r2SCAN with semicore states gives a Zn atom (bonded to 4 O at 1.88 to 2.02 Å) in amorphous In-Ga-Zn oxide (In:Ga:Zn = 3:1:1) (defect-free, quenched sample 6) (remark: such values missed their lab check; a learned potential made the glass) a ⁶⁷Zn quadrupole coupling constant (C_Q) of 22.6 MHz. optB88-vdW//rev-vdW-DF2 predicts that the reaction AlH(CH3)2* → AlH(CH3)* + CH3* on Al/Ni-terminated NiAl(110) precovered with 22.4 Ni per nm² (0.94 nm² cell) (remark: the same calculation in rev-vdW-DF2 missed its lab check on clean surfaces' barriers; the surface itself rearranges) has a transition-state energy relative to the gas-phase reactant of -2.43 eV and a ΔETS relative to the clean surface (gas-phase reference for both) of -1.14 eV. optB88-vdW//rev-vdW-DF2 gives C2H2 adsorbed on Al/Co-terminated CoAl(110) precovered with 7.7 Al(CH3) per nm² (0.91 nm² cell) (remark: the same calculation in rev-vdW-DF2 missed its lab check on clean surfaces) an energy of adsorption (negative = exothermic) of -1.57 eV and an adsorption energy relative to that on the clean surface (positive = destabilized) of 1.34 eV. harmonic transition-state theory on rev-vdW-DF2 gives dissociation of adsorbed SiH3CH3 into SiH2CH3* and H* on the Ru/Si-terminated (110) surface of CsCl-type RuSi at a Cl precoverage of 7.2 nm⁻² (supercell area of 0.97 nm²) (remark: this method missed its lab check on clean surfaces' barriers; the surface itself rearranges; the layer rearranges into a higher form than its reference, and a lower one may exist) a log10 of the reverse rate constant in s⁻¹ at 300 °C, per site at unit coverages of 9.3 and a log₁₀ of the reaction probability per gas-surface collision at 300 °C, without blocking by the layer of -0.4. rev-vdW-DF2 gives the decomposition of (CH3)2NNH2* to CH3N(CH2)NH2* + H* over Rh(111) in the presence of coadsorbed cyclopentadienyl (Cp) at 1.9 nm⁻² (supercell area of 1.57 nm²) a carbon-hydrogen distance in the activated complex (bond being broken) of 1.55 Å, an abs(ν_imag) at the TS, rigid slab of 953 cm-1, a net charge on the adsorbate at the saddle point (Bader partitioning) of 0.14 e and an E_ZPE(TS) − E_ZPE(IS) of -0.16 eV. PBEsol at r2SCAN's lattice predicts that a defect pair of phosphorus incorporated on the silicon sublattice and the oxygen interstitial in β-Si3N4 (charge 0, Cs symmetry, local vibrational mode: the 3rd highest of 3, mostly of atoms other than the defect's P and O, in a phonon gap) (remark: its lab check passed, but had no case like this) has an ω_harm of 792 cm-1. G0W0@ωB97X-D3(BJ)//ωB97X-D3(BJ) gives gaseous Al(SiMe3)Cl (name: chloro(trimethylsilyl)aluminium) (remark: not checked against measurements) a negative of the energy of occupied level 13 relative to vacuum, counted from the highest, degenerate levels grouped of 22.2 eV, a negative of the energy of occupied level 14 relative to vacuum, counted from the highest, degenerate levels grouped of 23.1 eV and a negative of the energy of occupied level 15 relative to vacuum, counted from the highest, degenerate levels grouped of 24.3 eV. ωB97X-D3(BJ) gives gaseous Ge(dmae)2 (name: bis(2-dimethylaminoethoxo)germanium) an energy of zero-point vibrations of 7.950 eV. r2SCAN-D4/SMD//B3LYP-D4 predicts that the aqueous cleavage of the Ge-N bond of Ge(OH)3-NHGeH3 (a cluster model of germanium oxynitride) by H2O2 (keeping its O-O bond) (1 M etchant, 3 more waters treated explicitly, associative channel, distinct from the lowest-lying path found) (remark: this method missed its lab check) has a maximum Gibbs energy rise from the reactants or any minimum to a later transition state at 25 °C of 43.9 kJ/mol. HSE06 on r2SCAN geometries gives bulk SnO2 (P42/mnm) in which V substitutes for 4.17 mol% of the Sn (dopant density 1.1×10²¹ cm⁻³) (periodic neutral impurities, r2SCAN lattice of the undoped host, spin-orbit coupling neglected) (remark: not checked against measurements) a V-projected weight of the conduction-band edge of 0.7 % and a CB edge exchange splitting (minority spin minus majority spin) of 0.003 eV. RPBE//rev-vdW-DF2 gives Mo(CH2CHCH2)4* → Mo(CH2CHCH2)3(CH2CHCH)* + H* on Mo(110) precovered with 9.1 CO/nm² (supercell area of 1.75 nm²) (remark: a lower path may have been missed) a transition-state energy relative to the gas-phase reactant of 2.70 eV. harmonic transition-state theory on rev-vdW-DF2 predicts that the reaction NH3* → NH2* + H* on Ru(0001) precovered with 5.9 C2H5 per nm² (1.02 nm² cell) (remark: this method missed its lab check on clean surfaces' barriers) has a log10 of the forward rate coefficient in s⁻¹ at 200 °C of 3.0, a log10 of the forward rate coefficient in s⁻¹ at 300 °C of 4.8, a log10 of the forward rate coefficient in s⁻¹ at 400 °C of 6.1, a log10 of the reverse rate constant in s⁻¹ at 300 °C, per site at unit coverages of 3.0 and a log₁₀ of the reaction probability per gas-surface collision at 300 °C, without blocking by the layer of -7.8.